Simulation summary

formula	system	functional	remark	mixing energy relative to isostructural SnSO4 and SnSeO4 sheets [meV atom⁻¹]
O8SSeSn2	2D slab	GGA-PBE	doubtful: it includes the strain energy of another functional's geometry	1.375